1. reaction RhCl(CO)2* → RhCl(CO)* + CO* on Al/Rh-terminated RhAl(110) precovered with 3.0 CH3CH(CH2)CH3 per nm², 1.01 nm² surface supercell: rev-vdW-DF2 length of the breaking Rh-C bond in the transition state 2.35 Å, modulus of the imaginary harmonic frequency of the transition structure on a rigid slab 88 cm⁻¹, net QTAIM charge on the adsorbate in the transition state -1.41 e, zero-point energy correction to the forward activation energy -0.03 eV
2. Rh(cyclo[C(CHCH3)CHCHCHCH])(chd)* dissociation on Rh(111) (forming Rh(chd)* + cyclo[C(CHCH3)CHCHCHCH]*), chd: 1,3-cyclohexadiene: rev-vdW-DF2 length of the breaking Rh-C bond in the transition state 3.06 Å, modulus of the imaginary harmonic frequency of the transition structure on a rigid slab 80 cm⁻¹, net QTAIM charge on the adsorbate in the transition state -0.18 e, zero-point energy correction to the forward activation energy -0.02 eV